DFT results

covellite CuS (space group P63/mmc) | OFR2 | calculated VBM–CBM gap 0.0 eV